First-principles data

free-standing (001) slab of polar orthorhombic (Pca21) ZrO2 with 6 cation layers, polar axis c, 1×2 cell, with 2 × (OH⁻ added on the positive face and H⁺ added on the negative face), doped with 1 Ce for Zr per 53 Å² cell, dopants in the outermost cation layer at the polarization's positive face by r2SCAN+rVV10 (remark: not checked against measurements) -> average effective coordination number of Ce 4.7, average nearest-neighbor bond length of Ce 2.201 Å, average Bader charge on the cerium atoms 2.35 e, average change in the vectors between bonded atoms far from any dopant 0.01 Å